Computed values

orthorhombic Ba2Sn2S3O3 (space group Fmmm) / SCAN (remark: doubtful: it includes the strain energy of another functional's geometry) / E_mix (ref. BaSnO3 and BaSnS3, both Pm-3m): 157.5 meV atom⁻¹